First-principles data

r2SCAN+rVV10 predicts that chalcopyrite silver indium telluride has a density-of-states mass of the electrons of 0.07 mₑ, an electron mass in the lightest direction of 0.07 mₑ, an electron mass in the heaviest direction of 0.08 mₑ, an electrons' distance to the next band at their edge of 1.60 eV, a density-of-states mass of the holes of 0.57 mₑ and a hole mass in the lightest direction of 0.39 mₑ.
r2SCAN meta-GGA predicts that BaGe(BO3)2 (R-3) has a net moment of 0.0 μB per atom.
r2SCAN+rVV10 predicts that ordered K0.52Na0.48Cl (C2/m) has a calculated band gap of 5.6 eV.
HSE06 hybrid DFT gives Cs2PtP2 (Cmcm) a calculated least direct gap of 1.90 eV.
PBEsol, of the electrons alone, at long wavelengths gives NbTaK2O6 (R3m) a refractive index of 2.358 and a birefringence of 0.042. In experiments on KTa0.5Nb0.5O3 (alloy), the refractive index is 2.275 (film, at 488 nm).
HSE06 hybrid DFT predicts that Au2NaK3As2 (P21/m) has a calculated band gap of 1.4 eV.
r2SCAN meta-GGA gives CuAgBaS2 (P3m1) a net moment of 0.0 μB per atom.
r2SCAN meta-GGA gives RbOH·H2O (Cm) a largest coupling of a longitudinal thickness vibration of 3.7 %, a largest longitudinal piezoelectric strain coefficient of 18.0 pC/N, a largest longitudinal piezoelectric stress coefficient of 0.28 C/m², a largest longitudinal piezoelectric voltage coefficient of 288.0 mV m/N, a hydrostatic piezoelectric coefficient of 8.9 pC/N and a largest piezoelectric shear coefficient of 24.0 pC/N.
r2SCAN+rVV10 gives Cr2SeSBr2 (Pmm2) a hole mass in the heaviest direction of 8.37 mₑ, a holes' distance to the next band at their edge of 0.38 eV, an electrons' least distance to the next band, among the states near their edge of 0.00 eV and a holes' least distance to the next band, among the states near their edge of 0.18 eV.
r2SCAN meta-GGA predicts that LaRuP (I41md) has a density of 7.29 g/cm³, an energy above competing phases of 156 meV/atom, a cohesive energy of 5.60 eV/atom and a states at Fermi level of 0.69 per eV per atom.
PBEsol, fully quasi-harmonic gives Os4BaKP4 (Cmmm) a mean linear thermal expansion at 300 K in the full quasi-harmonic approximation by PBEsol of 11.0 10⁻⁶/K.
r2SCANh gives HgPbP2Se6 (P21) a calculated least direct gap of 2.41 eV and a density of 5.70 g/cm³.
r2SCAN meta-GGA gives tetragonal thallium perrhenate a density of 6.89 g/cm³, an energy above competing phases of -171 meV/atom and a cohesive energy of 5.16 eV/atom. Experimentally, TlReO4 (phase not stated) has a density of 6.89 g/cm³.
r2SCAN+rVV10 gives Bi6NiBr (C2/m) (non-spin-polarized) a density of 9.28 g/cm³, a cohesive energy of 2.80 eV/atom and a states at Fermi level of 0.26 per eV per atom.
DFT-LDA gives Cs2SiH6 (Fm-3m) a depth of absorption at 30.4 nm by TDDFT of 104.1 nm, a depth of absorption at 58.4 nm by TDDFT of 12.2 nm, a reflectance at 30.4 nm by TDDFT of 0.32 %, a reflectance at 58.4 nm by TDDFT of 8.6 % and a depth of absorption at 30.4 nm over that at 58.4 nm of 8.5.
isotropic Eliashberg theory in PBEsol gives thorium diantimonide (P4/nmm) a superconducting temperature by isotropic Eliashberg theory of 0.0 K.